Computed values

formula; space group; functional; volume [Å³/atom]
tetragonal B2FeNi; I-4m2; PBE; 8
trigonal AsGaInN; P3m1; PBEsol; 19